Calculated properties

Sr3CoRuO6 (C2/c), (001) surface, ending in Sr over O, from the bulk band edges by r2SCAN+U -> electron affinity (EA) 2.1 eV
Ca4Mn2O7 (100) (Cmce), outermost layer 2 O, subsurface 2 Ca, from the bulk band edges by r2SCAN+U -> electron affinity (EA) 1.1 eV